We ran PET-MAD-S 1.6 (machine-learned potential) on Sc<sub>3</sub>TiN<sub>4</sub> (space group Pm-3m) and found that its lowest q = 0 optical phonon frequency ν<sub>opt</sub> (minus sign if imaginary) is 178.3 cm⁻¹.
When fluorite-type CoSi<sub>2</sub> (space group Fm-3m) (-1.2% biaxial strain in the (001) plane) is calculated with PBE, the lowest q = 0 optical phonon frequency ν<sub>opt</sub> (minus sign if imaginary) is 313.7 cm⁻¹.
When SnSi<sub>2</sub>C<sub>3</sub> (space group P3m1) is calculated with PET-OMAD-S (machine-learned potential), the lowest q = 0 optical phonon frequency ν<sub>opt</sub> (minus sign if imaginary) is 124.0 cm⁻¹.
We ran PBEsol on WSiC<sub>2</sub> (space group P-4m2) and found that its lowest q = 0 optical phonon frequency ν<sub>opt</sub> (minus sign if imaginary) is 186.9 cm⁻¹.
When B3 AlAs (-4.5% biaxial strain in the (001) plane, other dimensions held) is calculated with PBE, the lowest q = 0 optical phonon frequency ν<sub>opt</sub> (minus sign if imaginary) is 380.5 cm⁻¹, the mean high-frequency relative permittivity is 9.111, the static refractive index n(0) averaged over directions is 3.018 and the birefringence Δn (n<sub>e</sub> − n<sub>o</sub>) is 0.046. As measured, unstrained AlAs (zinc-blende, F-43m) has an electronic permittivity of 8.2. As measured, unstrained AlAs (zincblende, F-43m) has a refractive index of 3.1 (300 K).
When GaTaC<sub>2</sub> (space group P6<sub>3</sub>mc) is calculated with PBE, the lowest q = 0 optical phonon frequency ν<sub>opt</sub> (minus sign if imaginary) is 56.13 cm⁻¹.
When AgAu2 (space group Immm) (-4.5% biaxial strain in the (001) plane, other dimensions held) is calculated with PBEsol, the lowest q = 0 optical phonon frequency ν<sub>opt</sub> (minus sign if imaginary) is 89.28 cm⁻¹.
We ran PET-OMAD-S (machine-learned potential) on a sheet of WPCl (+4% biaxial strain in its plane) and found that its lowest q = 0 optical phonon frequency ν<sub>opt</sub> (minus sign if imaginary) is 191.0 cm⁻¹.
When YbSi (space group Cmcm) (+1.6% uniaxial strain along [100], other dimensions held) is calculated with MACE-MPA-0 (machine-learned potential), the lowest q = 0 optical phonon frequency ν<sub>opt</sub> (minus sign if imaginary) is 61.85 cm⁻¹.
We ran PET-OMat-S (machine-learned potential) on V<sub>2</sub>Nb<sub>4</sub>C<sub>3</sub> (space group P-3m1) and found that its lowest q = 0 optical phonon frequency ν<sub>opt</sub> (minus sign if imaginary) is 32.07 cm⁻¹.
When Li2InSn (space group Fm-3m) (at 6 GPa) is calculated with PET-OMAD-S (machine-learned potential), the lowest q = 0 optical phonon frequency ν<sub>opt</sub> (minus sign if imaginary) is 106.4 cm⁻¹.
We ran MACE-MPA-0+D3(BJ) (machine-learned potential) on ordered ZnTe<sub>0.25</sub>Se<sub>0.75</sub> (space group R3m) and found that its lowest q = 0 optical phonon frequency ν<sub>opt</sub> (minus sign if imaginary) is 32.73 cm⁻¹.
When Ti (space group P6/mmm) (-1.6% biaxial strain in the (11-20) plane) is calculated with EAM (force field), the lowest q = 0 optical phonon frequency ν<sub>opt</sub> (minus sign if imaginary) is -101.8 cm⁻¹.
When MnHg<sub>2</sub>Ga<sub>2</sub> (space group Fmmm) is calculated with MACE-MPA-0 (machine-learned potential) (remark: not the ground state), the lowest q = 0 optical phonon frequency ν<sub>opt</sub> (minus sign if imaginary) is 34.57 cm⁻¹.
We ran r2SCAN+D4 on Cd<sub>2</sub>ZnS<sub>3</sub> (space group Imm2) (at 3 GPa) and found that its lowest q = 0 optical phonon frequency ν<sub>opt</sub> (minus sign if imaginary) is 45.77 cm⁻¹, its mean high-frequency relative permittivity is 5.495 and its static refractive index n(0) averaged over directions is 2.344.
We ran MACE-MPA-0 (machine-learned potential) on TiPd<sub>2</sub>Mg (space group P4/mmm) and found that its lowest q = 0 optical phonon frequency ν<sub>opt</sub> (minus sign if imaginary) is 84.36 cm⁻¹.
We ran PET-OMat-S (machine-learned potential) on HfSi<sub>5</sub>N<sub>8</sub> (space group I-4) and found that its lowest q = 0 optical phonon frequency ν<sub>opt</sub> (minus sign if imaginary) is 87.49 cm⁻¹.
When wurtzite InAs is calculated with LDA, the lowest q = 0 optical phonon frequency ν<sub>opt</sub> (minus sign if imaginary) is 38.55 cm⁻¹.
When ordered Ge<sub>0.25</sub>Si<sub>0.75</sub> (space group P-4m2) (-1.5% biaxial strain in the (100) plane) is calculated with MACE-MPA-0 (machine-learned potential), the lowest q = 0 optical phonon frequency ν<sub>opt</sub> (minus sign if imaginary) is 130.6 cm⁻¹.
When ZrHfO4 (space group P21/c) (-2.25% uniaxial strain along [001]) is calculated with r²SCAN, the lowest q = 0 optical phonon frequency ν<sub>opt</sub> (minus sign if imaginary) is 89.35 cm⁻¹.
We ran MACE-MPA-0 (machine-learned potential) on NaLiTa2Se6 (space group Cmmm) and found that its lowest q = 0 optical phonon frequency ν<sub>opt</sub> (minus sign if imaginary) is -149.0 cm⁻¹.
When wurtzite MgO (space group P6<sub>3</sub>mc) (+3% shear strain between [11-20] and [1-100]) is calculated with PBEsol, the lowest q = 0 optical phonon frequency ν<sub>opt</sub> (minus sign if imaginary) is 187.7 cm⁻¹, the mean high-frequency relative permittivity is 3.013 and the static refractive index n(0) averaged over directions is 1.736. Measurements on unstrained MgO (Fm-3m) find a refractive index of 1.715 (at 1529.52 nm, 296.45 K). Measurements on unstrained MgO (phase not stated) find an electronic permittivity of 2.95 (square of refractive index, labelled sodium D line).
When WMo2VS8 (space group Pmm2) is calculated with GFN1-xTB (tight binding) (remark: doubtful: it relaxed to a cell whose proportions differ from the given one's by over 8%), the lowest q = 0 optical phonon frequency ν<sub>opt</sub> (minus sign if imaginary) is 18.00 cm⁻¹.
When InAgSi<sub>2</sub>O<sub>6</sub> (space group I-42m) is calculated with MACE-MPA-0 (machine-learned potential), the lowest q = 0 optical phonon frequency ν<sub>opt</sub> (minus sign if imaginary) is -180.2 cm⁻¹.
We ran PBEsol on ordered Al<sub>0.25</sub>In<sub>0.75</sub> (space group Pm-3m) and found that its lowest q = 0 optical phonon frequency ν<sub>opt</sub> (minus sign if imaginary) is 52.30 cm⁻¹.
We ran PET-OMat-S (machine-learned potential) on SrLi<sub>4</sub>CTe (space group R3m) (at 3 GPa) and found that its lowest q = 0 optical phonon frequency ν<sub>opt</sub> (minus sign if imaginary) is 73.54 cm⁻¹.
We ran PET-MAD-S 1.6 (machine-learned potential) on hexagonal InGaO3 (space group P63/mmc) and found that its lowest q = 0 optical phonon frequency ν<sub>opt</sub> (minus sign if imaginary) is 88.34 cm⁻¹.
We ran PBEsol on ZrSi<sub>3</sub>C<sub>4</sub> (space group R3m) and found that its lowest q = 0 optical phonon frequency ν<sub>opt</sub> (minus sign if imaginary) is 47.82 cm⁻¹.
When CaCl<sub>2</sub> (space group Fm-3m) is calculated with r2SCAN+rVV10, the lowest q = 0 optical phonon frequency ν<sub>opt</sub> (minus sign if imaginary) is 165.2 cm⁻¹.
When ZrN (space group P6<sub>3</sub>/mmc) (+1.6% biaxial strain in the (0001) plane) is calculated with r²SCAN, the lowest q = 0 optical phonon frequency ν<sub>opt</sub> (minus sign if imaginary) is 166.2 cm⁻¹.
We ran r²SCAN on alpha-LiH<sub>2</sub>N (-4.5% biaxial strain in the (110) plane) and found that its lowest q = 0 optical phonon frequency ν<sub>opt</sub> (minus sign if imaginary) is 73.20 cm⁻¹, its mean high-frequency relative permittivity is 2.660 and its static refractive index n(0) averaged over directions is 1.631.
When InAuAlAs<sub>3</sub> (space group Cm) is calculated with PET-OMat-S (machine-learned potential), the lowest q = 0 optical phonon frequency ν<sub>opt</sub> (minus sign if imaginary) is 39.88 cm⁻¹.